Compound & Case & Method & Remark & Result \\
\hline
*RuO4 → *RuO3 + *O on Ru(0001) predosed with oxygen to 9.8 atoms nm⁻² & 1.02 nm² cell & optB88-vdW//rev-vdW-DF2 & this method puts whole depositions too far uphill & ΔE_rxn (species adsorbed separately) -0.96 eV \\
the reaction Mo(CH3C(O)CC(CH3)O)(acac)2* → Mo(acac)2* + CH3C(O)CC(CH3)O* on Mo(110) & acac: acetylacetonate & r2SCAN+rVV10//rev-vdW-DF2 & this method puts whole depositions too far uphill & ΔE_rxn (species adsorbed separately) -1.39 eV \\
(101)-oriented α-cristobalite SiO2 with 4.9 single surface silanol groups per square nanometer & etch step (*O)3Hf(OH) + HF(g) + H2O(g) → (*O)3HfF + H2O(g) + H2O(g) (HF replacing OH, with H2O as the proton's relay; Hf in place of the reacting Si atom), 1.63 nm² cell & r2SCAN+rVV10 & not checked against measurements & reaction energy from separated reactants to separated products -0.48 eV; reaction energy ΔEr (free reactants to adsorbed products, desorption excluded) -1.62 eV; energy required to desorb both gaseous products 1.14 eV \\
reaction Sc(CH3CH(CH2)CH3)Cl2* → Sc(CH3C(CH2)CH3)Cl2* + H* on Al/Sc-terminated Al3Sc(111) & - & r2SCAN+rVV10//rev-vdW-DF2 & this method puts whole depositions too far uphill & ΔE_rxn (species adsorbed separately) -0.13 eV \\
step Al(N(CH3)3)* → Al* + N(CH3)3* on the (110) face of RhAl, Al/Rh-terminated & - & rev-vdW-DF2 & this method puts whole depositions too far uphill & ΔE_rxn (species adsorbed separately) 0.44 eV \\
dissociation of adsorbed SiHF2 into adsorbed SiF2 and H on the Co/Si-terminated CoSi2(110) surface & - & rev-vdW-DF2 & not checked against measurements & ΔE_rxn (species adsorbed separately) 0.06 eV \\
the reaction CH3CH2CHC* → CH3CHCHC* + H* on N/Ti-terminated TiN(100) & - & optB88-vdW//rev-vdW-DF2 & not checked against measurements & ΔE_rxn (species adsorbed separately) 0.82 eV \\
surface step CH2CHC(O)CHCCHC* + O* → CHCHC(O)CHCCHC* + OH* on the (111) face of nickel & - & RPBE//rev-vdW-DF2 & not checked against measurements & ΔE_rxn (species adsorbed separately) 0.34 eV \\
the reaction H2* → 2 H* on Ir(111) precovered with 2.5 (MeCp) per nm² & 1.61 nm² cell & r2SCAN+rVV10//rev-vdW-DF2 & not checked against measurements & ΔE_rxn (species adsorbed separately) -1.08 eV \\
H-passivated Si(001)-(2×1) with nonrebonded SB step edges & reaction SiH3(g) + H* → SiH4(g) (abstraction by a radical) at a surface Si atom at a step's edge, 4.73 nm² cell & r2SCAN+rVV10 & not checked against measurements & reaction energy from separated reactants to separated products -0.52 eV; E(adsorbed products) − E(separated reactants), before desorption -0.73 eV; energy required to desorb the gaseous product 0.21 eV \\
the reaction CHNH2* → CHNH* + H* on Al-terminated θ-CuAl2(001) & - & RPBE//rev-vdW-DF2 & not checked against measurements & ΔE_rxn (species adsorbed separately) 0.42 eV \\
CH2CHO(ads) → CHCHO(ads) + H(ads) on the Cu(111) surface & - & optB88-vdW//rev-vdW-DF2 & not checked against measurements & ΔE_rxn (species adsorbed separately) 0.45 eV \\